First-principles data

SCAN gives CuCr2S4 (#12) (remark: not the ground state; doubtful: it includes the strain energy of another functional's geometry) a formation energy of -0.64 eV/atom.